DFT results

the aqueous cleavage of the Si-B bond of Si(OH)3-BH3⁻ (a cluster model of boron-doped silicon) by OH⁻ (3 further explicit waters, etchant at 1 mol/L, dissociative path) was studied in LC-ωPBE-D3(BJ)/SMD//B3LYP-D4 (remark: this method missed its lab check; continuum solvation is poor at so high a charge), where its Gibbs free energy barrier at 25 °C (largest rise from the reactants or any preceding minimum) equals 138.6 kJ/mol and its decadic logarithm of the Eyring–Polanyi rate per bond in s⁻¹ at 25 °C with etchant at 1 mol dm⁻³ equals -11.5.

the post-reaction complex of the ligand exchange TaF5 + Al(CH3)2Cl → TaClF4 + Al(CH3)2F in the gas phase (singlet state) was studied in ωB97X-D3(BJ), where its Al-F internuclear distance for the bond formed in going from reactants to products equals 1.85 Å and its Al-F MBO (bond formed on reaction) equals 0.53.

the gas-phase reaction of RuCl4 with H2 giving the oxidative-addition product RuH2Cl4 was studied in ωB97M-V//ωB97X-D3(BJ) (remark: this method missed its lab check on activation energies; a ground state's spin is unsure; spin-contaminated; part of the path wasn't followed, so the barrier may be higher; a far lower saddle may exist), where its enthalpy of the singlet transition state relative to the separated reactants at 298 K equals 114.6 kJ/mol.

Within r2SCAN+rVV10, a surface Ga atom (bonded to 4 O; 1.6 Å below the adsorbate-free surface's top heavy atom) beside the adsorbed product of the step O-H* + O-GaMe2* → (O)2GaMe* + CH4 (earlier: GaMe3 binds at O-H and loses Me as CH4) on amorphous InGaZnO4 with a surface OH density of 6.9 nm⁻² (θ = 0.86 nm⁻²) (remark: one small patch, and a learned potential made the glass; the surface is metastable, as it has a lower form; the product may have lower forms) is found to have a min. Ga-O bond distance of 1.80 Å and a longest Ga–O bond length of 1.92 Å.

Within ωB97X-D3(BJ), gaseous Cd(OH)⁻ (singlet, anion of: hydroxocadmium) is found to have a zero-point energy correction of 0.288 eV.

oxygen vacancy (V_O) in amorphous indium gallium zinc oxide with In:Ga:Zn = 2:1:1 (mean over O[2In+2Ga] environments) was studied in r2SCAN (remark: a learned potential made the glass; not checked against measurements), where its energy relative to the mean O site, charge state +2 equals 0.04 eV.

TaRhTe4 in Pmn21 (r2SCAN structure, axes a < b < c) was studied in LAK + Boltzmann transport with a constant mean free path (remark: not checked against measurements; without dispersion, so weakly bound layers or chains may lie too far apart; its Fermi surface is small, so slight doping could change this greatly), where its orbital contribution to the transverse MR ratio (3-axis avg., B·λ = 100 T·nm) equals 5.0 %, its orbital contribution to the transverse MR ratio (3-axis avg., B·λ = 1000 T·nm) equals 190 %, its longitudinal orbital magnetoresistance Δρ/ρ at Bℓ = 100 T nm, averaged over three axes equals 1.2 % and its longitudinal orbital magnetoresistance Δρ/ρ at Bℓ = 1000 T nm, averaged over three axes equals 7.3 %.

Within transition-state theory with Eckart tunneling on r2SCAN-D4//ωB97X-D3(BJ), the gas-phase reaction MoOCl4 + HOSiH2OSiH2OH → MoO(OSiH2OSiH2OH)Cl3 + HCl (second reactant: a molecular model of a pair of neighbouring silanols; surface modeled: silica) (remark: not checked against measurements; a proton relay through the neighboring OH wasn't searched, and can be far lower) is found to have a base-10 logarithm of the limiting high-pressure rate constant k∞ in cm³ molecule⁻¹ s⁻¹ at 100 °C of -15.5, a base-10 logarithm of the limiting high-pressure rate constant k∞ in cm³ molecule⁻¹ s⁻¹ at 200 °C of -15.6, a base-10 logarithm of the limiting high-pressure rate constant k∞ in cm³ molecule⁻¹ s⁻¹ at 300 °C of -15.7 and a base-10 logarithm of the limiting high-pressure rate constant k∞ in cm³ molecule⁻¹ s⁻¹ at 400 °C of -15.7.